Calculated properties

compound & space group & system & functional & result \\
\hline
Ni$_{5}$CaB$_{2}$ (103) surface & #71 & treated as non-magnetic & r²SCAN & E$_{vac}$ − E$_{F}$ 4.21 eV \\
Ti$_{16}$Fe$_{12}$CoCa$_{3}$O$_{48}$ & #1 & - & r²SCAN+U & formation energy -2.70 eV per atom \\
Ni$_{2}$SbTe & #187 & - & DFT-LDA & bulk modulus K 133 GPa \\
AuMgGd (21$\bar{3}$1) surface & #189 & - & r²SCAN & E$_{surf}$ 1.10 J/m² \\
Zn$_{2}$HgMgS$_{4}$ & #121 & - & DD-RSH-CAM with spin-orbit coupling & calculated energy gap 3.28 eV \\
Cd$_{2}$SiO$_{4}$ & #148 & - & r²SCAN & crystal density 5.29 g/cm³; energy relative to the most stable decomposition products 62 meV per atom; cohesive energy of the solid 4.61 eV per atom \\
NaSbO2 & C2/c & - & r²SCAN & bulk modulus K 37 GPa \\
AgLaSi$_{2}$ & #63 & - & r²SCAN & volume per atom 20.9 Å³/atom \\